First-principles data

Cd4Mg2S3Se3 [P3m1] | PET-MAD-S 1.6 (machine-learned potential) | formation energy from the elements -1.0 eV/atom